{"compound": "Ti₃SiO₈", "space_group": "Immm, #71", "method": "MACE-MPA-0+D3(BJ) (machine-learned potential)", "mixing enthalpy with respect to P42/mnm TiO₂ and P42/mnm SiO₂ [meV atom⁻¹]": 31.54}